First-principles data

Cu4O(PO4)2 in P-1
functional: r2SCAN shifted to the HSE06 gap
photon energy at which the direct absorption coefficient reaches 1 μm⁻¹: 3.84 eV
calculated absorption threshold measured from the band-gap energy: 0.00 eV
photon energy at which the direct absorption coefficient reaches 10 μm⁻¹: 3.98 eV
absorption coefficient at 589 nm from direct transitions: 0.00 per μm
photovoltaic efficiency limit of a 0.5 μm film from direct optical transitions: 0.2 %

La₃HfAs₄ in Cmmm
functional: r2SCAN+rVV10
EFG tensor eigenvalue Vzz for Hf: -5.18 ×10²¹ V/m²
Hf quadrupolar asymmetry parameter ηQ: 0.28
magnitude of e²qQ/h at the Hf site: 422 MHz
frequency of the uppermost Hf NQR line: 89.7 MHz

Ca₄Al₅Si₆ in Cmc2₁
functional: r²SCAN
elastic tensor component C11: 102 GPa
elastic tensor component C12: 53.7 GPa
elastic tensor component C13: 36.4 GPa
elastic tensor component C22: 108 GPa
elastic tensor component C23: 25.7 GPa
elastic tensor component C33: 114 GPa

Mg₅Ag₃ in I4/mmm
functional: r²SCAN
reflectance at 450 nm: 80 %
reflectance at 550 nm: 81 %
reflectance at 633 nm: 79 %
reflectance at 650 nm: 77 %

DyAuSn in P63mc
functional: r²SCAN
real part of the dielectric function at 633 nm: 21
imaginary relative permittivity (2nk) at 633 nm: 30

LiH2I in Cmcm
functional: r2SCAN+rVV10 shifted to the HSE06 gap
photon energy at which the direct absorption coefficient reaches 1 μm⁻¹: 6.32 eV
calculated absorption threshold measured from the band-gap energy: 0.24 eV
photon energy at which the direct absorption coefficient reaches 10 μm⁻¹: 6.45 eV
absorption coefficient at 589 nm from direct transitions: 0.00 per μm
photovoltaic efficiency limit of a 0.5 μm film from direct optical transitions: 0.0 %

Ti₂V₂Mo₃ in R3̄m
functional: r²SCAN
3d orbital population per Ti atom (occupied states): 2.9
centre of gravity of the occupied Ti 3d states with respect to the Fermi energy: -1.65 eV
3d orbital population per V atom (occupied states): 3.9
centre of gravity of the occupied V 3d states with respect to the Fermi energy: -1.51 eV
4d orbital population per Mo atom (occupied states): 5.4
centre of gravity of the occupied Mo 4d states with respect to the Fermi energy: -2.21 eV

Ba₁₂RhAu₆ in R3̄
functional: r²SCAN
incompressibility: 21 GPa

PtB in P1̄
functional: r²SCAN
mean Bader effective charge QB of Pt: -0.37 e
mean Bader effective charge QB of B: 0.37 e

VCrAlC in P3̄m1
functional: r²SCAN
elastic tensor component C11: 338 GPa
elastic tensor component C12: 80.6 GPa
elastic tensor component C13: 76.0 GPa
elastic tensor component C33: 316 GPa
elastic tensor component C44: 135 GPa
elastic tensor component C14: -7.1 GPa

K₂YbHgF₆ in C2
functional: r²SCAN
Yb-5d N(EF) per eV per Yb atom: 0.013
Yb-4f N(EF) per eV per Yb atom: 1.08
Hg-5d N(EF) per eV per Hg atom: 0.001
F-2p N(EF) per eV per F atom: 0.023

Mg₆Cu₂Zn in Immm
functional: r²SCAN
volume per atom: 18.6 Å^3/atom

Ba₂(BO₃)Cl in P3̄m1
functional: r²SCAN
EFG tensor eigenvalue Vzz for B: 2.68 ×10²¹ V/m²
B quadrupolar asymmetry parameter ηQ: 0.00
magnitude of e²qQ/h at the B site: 2.63 MHz
frequency of the uppermost B NQR line: 1.32 MHz
EFG tensor eigenvalue Vzz for O: -4.96 ×10²¹ V/m²
O quadrupolar asymmetry parameter ηQ: 0.81

La₂Nb₃O₈S₂ in Pnnm
functional: r2SCAN+SOC
valence-band spin splitting: 0.00 meV
valence-band linear Rashba/Dresselhaus spin-splitting coefficient: 0.00 eV Å
conduction-band spin splitting Δc: 0.00 meV
spin-splitting coefficient α for conduction electrons: 0.00 eV Å

ZrCo₂Ge₂ in I4/mmm
functional: r²SCAN
DOS at the Fermi level: 0.48 per eV per atom

Mg₂CuGa₃ in Pmm2
functional: r²SCAN
unscreened Drude plasma energy: 7.56 eV
minimum principal-axis bare plasma energy ħω_p,min: 5.81 eV
lowest volume plasmon energy Ep: 13.40 eV
solar absorptance at zero transmittance: 26 %
luminous transmittance T_lum for a 10 nm thin film: 10 %
width of the hyperbolic frequency range: 0.23 eV

Ba₂CuRuO₆ in I4/mmm
functional: r2SCAN+U
EFG tensor eigenvalue Vzz for Ba: -1.91 ×10²¹ V/m²
Ba quadrupolar asymmetry parameter ηQ: 0.00
magnitude of e²qQ/h at the Ba site: 10.9 MHz
frequency of the uppermost Ba NQR line: 5.45 MHz
EFG tensor eigenvalue Vzz for Cu: -19.6 ×10²¹ V/m²
Cu quadrupolar asymmetry parameter ηQ: 0.00

BaLa₂GeN₄ in Cmcm
functional: r²SCAN
electron DOS effective mass: 0.59 m₀
effective density of states for electrons at T = 300 K: 1.1e+19 cm^-3
energy separation to the next conduction band: 0.06 eV
hole effective mass: 3.3 m₀
valence-band density-of-states effective mass: 5.1 m₀
effective density of states in the valence band at 300 K: 2.9e+20 cm^-3

KCa₂PuO₆ in R3
functional: r2SCAN+U
EFG tensor eigenvalue Vzz for K: 2.14 ×10²¹ V/m²
K quadrupolar asymmetry parameter ηQ: 0.00
magnitude of e²qQ/h at the K site: 3.12 MHz
frequency of the uppermost K NQR line: 1.56 MHz

C₁₄H₂₆N₄ in P1̄
functional: r2SCAN+rVV10
energy spacing of the two uppermost valence bands: 1.66 eV

C₄H₁₀Cl₄MoO₂ in Cc
functional: r2SCAN+rVV10 shifted to the HSE06 gap
calculated absorption threshold measured from the band-gap energy: 0.01 eV
photon energy at which the direct absorption coefficient reaches 10 μm⁻¹: 3.72 eV
absorption coefficient at 589 nm from direct transitions: 3.4 per μm
photovoltaic efficiency limit of a 0.5 μm film from direct optical transitions: 8.7 %

Y₄PdZn₃ in P4/mmm
functional: r²SCAN
ΔEf: -0.52 eV per atom

Pd7BiTe2 in I4/mmm
functional: r²SCAN
elastic tensor component C11: 159 GPa
elastic tensor component C12: 86.4 GPa
elastic tensor component C13: 118 GPa
elastic tensor component C33: 143 GPa
elastic tensor component C44: 34.1 GPa
elastic tensor component C66: 5.7 GPa

CaY₂GaN in P4/mmm
functional: r²SCAN
remark: metallic, and in good metals electrons carry most of the heat
B/G: 1.21
longitudinal speed of sound: 6.11 km s⁻¹
shear wave velocity: 3.83 km s⁻¹
average elastic wave velocity vm: 4.22 km s⁻¹
θD: 451 K
κ_min: 0.99 W m⁻¹ K⁻¹